Calculated properties

formula & symmetry & functional & remark & result \\
\hline
AlGa$_{3}$P$_{4}$ & P$\bar{4}$3m, cubic & revPBE & doubtful: it includes the strain energy of another functional's geometry & mixing enthalpy with respect to F$\bar{4}$3m AlP and F$\bar{4}$3m GaP 2.207 meV per atom \\
Mg$_{2}$GeSiN$_{4}$ & Pc, monoclinic & HSE06@PBE & - & calculated widest band gap in the vicinity of the Fermi level 4.575 eV; calculated energy gap between occupied and unoccupied states 4.575 eV \\